Calculated properties

formula; symmetry; case; method; result
InTe; -; sheet; PBEsol; ionization energy 5.10 eV
HfW₂TiO₈ (hafnium tungsten titanium oxide); P2/m, monoclinic; biaxially strained by +1.2% in the (001) plane; PBEsol; V/N 11.4 Å³/atom
Hf6V8Fe8Si7; Fm-3m; -; PBE; formation energy -0.40 eV atom⁻¹
HfMo₂CN₂; P-3m1, trigonal; -; MACE-MPA-0 (machine-learned potential); "G_VRH 96.77 GPa; isotropic Young's modulus in the Voigt–Reuss–Hill (VRH) scheme 259.8 GPa; C11 414.3 GPa; C12 206.5 GPa; C13 192.6 GPa; C33 459.1 GPa"